r2SCAN predicts that a neutral Sb self-interstitial (Sb_{i}) in In7P6Sb (P1) (cell size N_atoms = 28) has a displacement d_max of the most displaced host atom of 0.816 angstrom.

WC gives the (1 1 0) surface of Ru2GeSi (Fm-3m) (film thickness 8.4 Å) (remark: doubtful: it includes the strain energy of another functional's geometry) a surface energy σ of 1.6 J/m2.

PBEsol predicts that Mg incorporated on the Si sublattice (Mg_{Si}) in FeB-type TiSi (Pnma) (6.25% Mg doping) has an average DOS within approximately ±0.4 eV of the Fermi level of 0.473 states/eV per atom.

PBEsol gives rutile IrO2 an average DOS within approximately ±0.4 eV of the Fermi level of 0.461 states/eV per atom.

HISS predicts that TaNiP (Pnma) has an average DOS within approximately ±0.4 eV of the Fermi level of 0.176 states/eV per atom.

r2SCAN predicts that Au incorporated on the Ni sublattice (Au_{Ni}) in Ti3Ni4Ge2Si2 (C2/m) (sublattice concentration 1/12) has a length of lattice vector a of 7.407 angstrom, a b-axis length of 12.37 angstrom, a c-axis length of 3.752 angstrom, an average bond length at the dopant site (10 nearest neighbors) of 2.626 angstrom and a change in cell volume per atom of 2.188 %.

HSE06 predicts that Sr2Pb4I5Br7 (Pm) has a computed band gap Eg of 3.1 eV.

rVV10 gives a sheet of TaSn3S4Se4 (Pm) (1 ML) a heat of formation of -0.4 eV atom⁻¹.

PBEsol gives HfAlC2 (P4/mmm) a V/N of 11 Å³ per atom.

HSE06 predicts that a (110) film of NbPd2 (thickness ≈ 9 Å, Ta substituted for the outermost Nb) has a computed band gap Eg of 0.0 eV.

MVS predicts that the (110) surface of ScRhCoIn (F-43m) (4.4 Å film) has an average DOS within approximately ±0.2 eV of the Fermi level of 0.910 states/eV per atom.

mBEEF gives a neutral Mn antisite on the Pd site (Mn_{Pd}) in SrPdMnGe2 (I-4m2) (cell size N_atoms = 25) an average DOS within approximately ±0.4 eV of the Fermi level of 0.415 states/eV per atom and a largest local magnetic moment (spin contribution) of 3.940 μB.

LDA gives the (1 0 0) surface of MoCoNi2Si5 (I-4m2) (film thickness 3.8 Å) a work function Φ of 4.7 eV.

r2SCAN predicts that Pb incorporated on the In sublattice (Pb_{In}) (8-fold site) in La3Zn8In3 (C2/m) (sublattice concentration 1/6) has a substitution energy E_sub of 0.2 eV.

PBEsol+SOC gives the (0 0 1) surface of UGeO4 (I41/a) (film thickness 8.2 Å) a conduction band minimum below the vacuum level of 4.2 eV.

r2SCAN gives Ge incorporated on the In sublattice (Ge_{In}) (site 2 of 3) in MgLa2Zn3In4 (C222) (sublattice concentration 1/12) a substitution energy E_sub of 0.3 eV.

PBEsol gives Cd incorporated on the Ni sublattice (Cd_{Ni}) in hexagonal Ni3Sn (sublattice concentration 1/18) a substitution energy E_sub of 1.1 eV.

MACE-MPA-0 (machine-learned potential) gives a neutral O interstitial (O_{i}) in Cd6SeTe5 (P1) (24-atom cell, chemical potentials of the pure elements) a ΔEf of -0.2 eV.

HSE06 predicts that a neutral N vacancy in Sc8CN3S3 (R-3m) (30-atom cell) has an average DOS within approximately ±0.4 eV of the Fermi level of 0.316 states/eV per atom.

HSE06 predicts that the (0 0 1) surface of BaPd8P2 (C2/m) (film thickness 7.5 Å) (remark: doubtful: it includes the strain energy of another functional's geometry) has a surface energy σ of 1.1 J/m2.

r2SCAN+D3(BJ) gives Se incorporated on the P sublattice (Se_{P}) in MgZnSi2P4 (I-4) (sublattice concentration 1/16) a computed maximum gap around the Fermi energy of 1.461 eV and a computed occupied-unoccupied gap of 0.000 eV.

r2SCAN+SOC gives the (1 0 0) surface of Ba2MgF6 (I4/mmm) (film thickness 8.0 Å) (remark: doubtful: it includes the strain energy of another functional's geometry) a surface energy σ of 0.6 J/m2.

HSE06 gives the (10-10) surface of Hf6PtP2 (P-62m) (film thickness 19.0 Å) an average DOS within approximately ±0.2 eV of the Fermi level of 0.456 states/eV per atom.

PBEsol gives Pb3Sn2HgSe6 (P-1) an average DOS within approximately ±0.4 eV of the Fermi level of 0.197 states/eV per atom.